At the RPBE//rev-vdW-DF2 level, the reaction AlH(CH3)2* → AlH(CH3)* + CH3* on Al-terminated Al3Ta(110) precovered with 17.9 Ta per nm² (1.4 nm² cell) (remark: this method puts whole depositions too far uphill; it may split as it lands; an adsorbed state may be short-lived) shows a reaction energy at infinite separation of the adsorbed species of -0.72 eV.
At the RPBE//rev-vdW-DF2 level, chd adsorbed on Ru(0001) precovered with 1.3 cod per nm² (1.59 nm² cell, chd: 1,3-cyclohexadiene, cod: 1,5-cyclooctadiene) (remark: the same calculation in rev-vdW-DF2 missed its lab check on clean surfaces; an adsorbed state may be short-lived; the clean surface's cell may differ in width) shows a change in adsorbate binding energy from the clean surface (positive = weakened, negative = strengthened) of 0.46 eV.
According to TASK on r²SCAN+rVV10 geometries, a short-circuited Ir(110)/Hf0.5Zr0.5O2(100)/Ir(110) capacitor with a tetragonal (P42/nmc) film (8 cation planes thick, ordered alloy, clamped to the polar phase's lattice, pseudocubic indices, fourfold axis in the plane along the polar phase's long axis, fcc Ir strained to fit the film, abrupt single-domain model) (remark: the same calculation in HSE06 missed its lab check) has an interfacial EC − EF (top and bottom average) of 2.35 eV and a mean VBO of the two electrode interfaces (EF − EV) of 3.21 eV.
According to LAK with a full core hole on r²SCAN geometries, an O atom (of a hydroxyl; neighbours Zn at 1.99 Å (which has 4 O), Zn at 2.00 Å (5 O), Zn at 2.07 Å (5 O); H at 1.008 Å; 1.01 Å from the defect) at interstitial H (charge +1; as a hydroxyl; nearest metals Zn at 2.4 Å, Zn at 2.5 Å, Zn at 2.5 Å, Zn at 2.6 Å and Zn at 2.8 Å) in amorphous Ga-Zn oxide (Ga:Zn = 1:5) (1 eV broadening, energy scale calibrated to ZnO's measured peak) (remark: such values missed their lab check; a learned potential made the glass; includes a lasting rearrangement of the glass) has a leading-edge position of the O K-edge XAS at σ_abs = 0.25 Mb of 533.82 eV, an O K-edge absorption centroid position in the 528–548 eV window of 540.04 eV, an energy of the 1st of 2 peaks in the oxygen K-edge X-ray absorption spectrum of 535.7 eV and a photon energy of O K-edge absorption peak 2 of 2 of 539.1 eV.
At the r²SCAN on HSE06 geometries level, the tin–magnesium complex (Sn(C)–Mg(C)) in cubic diamond (C) (charge +2, spin 1, about C3v symmetry, nucleus: C with 3 C at 1.49 to 1.62 Å, 1 Mg at 1.87 Å and 1 Sn at 2.29 Å, 3.1 Å from the atom with the most spin, mean of 3 alike) (remark: probably depends on the cell's size; in a test radical the isotropic part was over 25% off the all-electron value) shows an isotropic HFCC for ¹³C of 21.4 MHz and an anisotropic ¹³C HFC A_aniso (A∥ = A_iso + 2A_aniso) of 9.34 MHz.
At the HSE06 ΔSCF level, an N atom (bonded to 3 Si at 1.77 to 1.81 Å; 4.6 Å from the defect's centre; 5.2 Å into the amorphous Si3N4 from the other interface) at an N vacancy (charge 0; spin moment 1 μB; 6.2 Å into the amorphous Si3N4 from the interface) in a stack of SiO2/Si3N4 stack (remark: atoms' shifts narrowly missed their lab check; one small model of the interface; the mean of any spin-split line) shows a N 1s core-level shift with respect to the mean binding energy in the interior of a-Si3N4 without the defect of 0.52 eV.
At the LAK on r²SCAN geometries level, an O atom (bonded to 2 In and 1 Ga; 2.89 Å from the defect) at an O vacancy with one H 2.4 Å away (charge -1; as H on metal; the missing O was bonded to 1 In, 1 Ga and 2 Zn; the metals nearest to the vacant site are Zn at 1.5 Å, Zn at 1.6 Å, In at 2.0 Å, Ga at 3.0 Å and Ga at 3.6 Å) in amorphous In-Ga-Zn oxide (In:Ga:Zn = 1:1:2) (remark: such values missed their lab check; a learned potential made the glass; it may ionize in a larger cell; metals trap two of the electrons, and in HSE06 such forms are almost never as stable as charge +1; includes a lasting rearrangement of the glass; the sign means little, as η is near 1) shows a C_Q(¹⁷O) of -4.00 MHz.
According to DLPNO-CCSD(T)/CBS//B3LYP-D4 plus ωB97M-V/SMD solvation, the acid-hydrolytic rupture of the Si–N linkage of SiF3-NHSiH3 (a molecular model of silicon nitride) by H3O⁺ in aqueous media (2 further explicit waters, etchant at 1 mol/L, associative path) (remark: this method missed its lab check) has a G_rel of the reactant complex (RC) at 25 °C, with the infinitely separated reactants set to zero of 36.4 kJ/mol, a Gibbs free energy of the first transition state (Si-O bond formation) relative to the separated reactants at 25 °C of 54.5 kJ/mol, a Gibbs energy change from the separated reactants to the first intermediate (adduct) at 25 °C of 54.7 kJ/mol, a ΔG(separated reactants → TS2) at 25 °C (H transfer) of 55.6 kJ/mol, a second-intermediate free energy referenced to the free reactants (adduct, 25 °C) of 11.2 kJ/mol and a ΔG(TS3, Si–O formation) vs. separated reactants at 25 °C of 24.7 kJ/mol.
At the RPBE//rev-vdW-DF2 level, the reaction Ru(acac)(CO)2* → Ru(acac)(CO)* + CO* on Al/Ru-terminated RuAl(110) (acac: acetylacetonate) shows an intrinsic activation energy of the surface step, from the adsorbed reactant of 0.91 eV.
At the HSE06 on r²SCAN geometries level, an O atom (bonded to 3 Ga at 1.83 to 1.90 Å) in amorphous gallium-zinc oxide (5:1 Ga:Zn) (defect-free, quenched sample 6) (remark: such values missed their lab check; a learned potential made the glass) shows a C_Q(¹⁷O) of 6.80 MHz.
According to r²SCAN+rVV10, the band of the bend of OH bonded to Al (the higher in wavenumber of 2 such; one mode per cell) at the reacting site after the step O-H* + HfCl4 → O-HfCl3* + HCl on hydroxylated α-Al2O3(1-102), with 4.1 terminal OH and 4.1 bridging OH per nm² (1.2 nm² cell) (remark: not checked against measurements; the product may have lower forms; less sure, as it couples to atoms that were held) has an infrared band strength per cell for out-of-plane polarisation of 7.8 km/mol.
At the r²SCAN+rVV10 level, the band of the N-H stretch of weakly hydrogen-bonded NH2 bonded to Hf and Si (the lower in wavenumber of 2 such; one mode per cell) at the reacting site after the step N-H* + HfBr4 → N-HfBr3* + HBr on β-Si3N4(0001) with 6.0 NH2 and 6.0 NH per nm² (1.5 nm² cell) (remark: the product may have lower forms) shows a mean length of the bonds involved in the stretch of 1.025 Å, a longitudinal interatomic force constant (Cartesian IFC) of the bond of 36.6 eV/Å² and a hydrogen-bonding distance r(H···Br) of 2.37 Å.
According to DD-PBE0 on HSE06 geometries, the tellurium–germanium complex (Te(Si)–Ge(Si)) in Si-I (charge +1, spin 1/2, about C3v symmetry, nucleus: Si with 4 Si at 2.36 Å, 4.47 Å from the atom with the most spin, mean of 3 alike) (remark: probably depends on the cell's size; sensitive to the k-mesh) has a spin-up minus spin-down electron count in the atom's Voronoi cell of 0.002 electrons.
At the r²SCAN+rVV10 on r²SCAN geometries level, decohesion at a (10-10) layer of iron atoms substituting for aluminum in AlN (P6_3mc) (wurtzite structure, 1.62 Fe per nm² or 1 per 4 primitive cells of the plane, neutral cell, cut between atomic planes 1.79 Å apart, with Al and N outermost on both sides) (remark: not checked against measurements; may depend on the slab's thickness) shows an E_seg per Fe atom (bulk → relaxed cleavage surface, negative values weaken cohesion) of -0.59 eV, a relative change in relaxed cleavage energy compared with the pristine crystal of -2.9 % and an ideal work of separation to form two relaxed surfaces of 5.09 J/m^2.
At the r2SCAN meta-GGA level, Ge segregated at the Σ9 (221)[1-10] symmetric tilt grain boundary in bcc Mo (one solute atom per 0.89 nm²) (remark: not checked against measurements) shows an energy change on moving the solute from a substitutional site in bulk Mo to its most stable site on either fracture surface of -2.12 eV.
According to HSE06 hybrid DFT, a complex of a vanadium dopant on a silicon site and silicon on the carbon site in 4H-SiC (P6_3mc) (in its lowest form at each charge) (remark: not checked against measurements) has a (+1/0) charge transition level above the VBM at -1.5% hydrostatic volume change of 1.424 eV, a (+1/0) charge transition level above the VBM at +1.5% hydrostatic volume change of 1.345 eV, a (+1/0) charge transition level above the VBM at -2% biaxial strain in the (001) plane of 1.363 eV, a (+1/0) charge transition level above the VBM at +2% biaxial strain in the (001) plane of 1.223 eV, a (+1/0) charge transition level above the VBM at -1% strain under uniaxial stress along [100], most favorable defect orientation of 1.328 eV and a (+1/0) charge transition level above the VBM at +1% strain under uniaxial stress along [100], most favorable defect orientation of 1.335 eV.